Calculated properties

4H-silicon carbide, Ni incorporated on the Si sublattice (site 1 of 2), 25% Ni doping
functional: PBEsol+DMFT
largest lasting moment of a d shell in the paramagnet: 0.100 μB
largest instantaneous moment of a d shell: 1.166 μB

Nb₅Ir₇ in Pmm2, neutral Ir vacancy defect (site 3 of 5), supercell size: 24 atoms
functional: r2SCAN+SOC
density of states within about 0.4 eV of the Fermi level: 0.820 states/eV per atom

La7Rh3 in P63mc, Ba substituting for La (site 2 of 3), 1 in 28
functional: hybrid DFT (HSE06)
calculated gap between filled and empty levels: 0.000 eV

RhPt₅Pd₄(110) surface in P4/mmm, 7.8 Å thin film
functional: hybrid DFT (HSE06)
work function: 5.3 eV